We ran HSE06 on ZrVW2N2 (Amm2) and found that its DOS near EF (about ±0.2 eV) is 0.416 states/eV per atom.

When Tl2Pb2S3 (C2/m) (-2% biaxial strain in the (001) plane) is calculated with rVV10, the frequency of the lowest Γ-point optical mode (negative values denote imaginary frequencies) is 36.07 cm-1.

When Nb3Mo3Pt2 (R32) is calculated with r²SCAN (remark: without LO-TO splitting), the top zone-centre optical mode is 272 cm-1.

We ran r²SCAN on HgAg2SiS4 (I-42m) and found that its modulus of rigidity (Hill average) is 16.46 GPa, its VRH Young's modulus is 45.42 GPa, its single-crystal elastic constant C11 is 77.85 GPa, its single-crystal elastic constant C12 is 56.45 GPa and its single-crystal elastic constant C13 is 54.93 GPa.

We ran GGA-PBEsol on AgRh4Ti5 (P4/mmm) and found that its formation energy from the elements is -0.6 eV atom⁻¹.

When MnNiIrPt (Pmmm) is calculated with PBEsol+DMFT, the theoretical band gap is 0.0 eV.

We ran GGA-PBEsol on HgBe3S3Se (R3m) (+2% uniaxial strain along [11-20], other dimensions held) and found that its E(ε) − E(0) is 2.648 meV/atom and its longitudinal stress in uniaxial tension (+) or compression (−) is 2.413 GPa.

We ran SevenNet-0 (machine-learned potential) on Cd2Sb2O7 (C2/m) and found that its cell volume per atom is 16 Å3/atom.

When Rb2LaYTe4 (P2/m) is calculated with GGA-PBEsol, the static dielectric constant ε0 is 13.

When SrZnAsH (P3m1) is calculated with GGA-PBEsol (remark: doubtful: two programs disagree under PBEsol), the average electron effective mass is 0.20 m_e.

We ran r²SCAN on TiCrC2 (R3m) and found that its volumetric mass density is 5.586 g cm⁻³, its average distance from each atom to its closest neighbor is 2.051 Å, its lattice parameter a is 2.916 Å, its unit cell dimension c is 15.00 Å and its ⟨dNN⟩ (Cr site, 6-fold coordination) is 2.048 Å.

When VAsO5 (P4/nmm) (on the lattice of VPO5) is calculated with r²SCAN, the theoretical band gap is 2.3 eV.

We ran HSE06 on Cr3Si-type Nb3Rh (+0.75% biaxial strain in the (001) plane) and found that its DOS near EF (about ±0.2 eV) is 0.391 states/eV per atom, its E(ε) − E(0) is 2.836 meV/atom and its mean biaxial stress (tension positive) is 3.522 GPa.

When Na5H3F2 (C2/m) is calculated with GGA-PBEsol, the formation energy from the elements is -1.2 eV atom⁻¹.

When As2S2Se (R-3m) is calculated with PET-MAD-S 1.6+D3(BJ) (machine-learned potential), the modulus of rigidity (Hill average) is 21.11 GPa, the VRH Young's modulus is 53.70 GPa, the single-crystal elastic constant C11 is 94.70 GPa, the single-crystal elastic constant C12 is 42.43 GPa, the single-crystal elastic constant C13 is 20.51 GPa and the single-crystal elastic constant C33 is 39.92 GPa.

We ran PET-OMat-S (machine-learned potential) on Zr3Co4Ge4 (Immm) (remark: without LO-TO splitting) and found that its top zone-centre optical mode is 295 cm-1.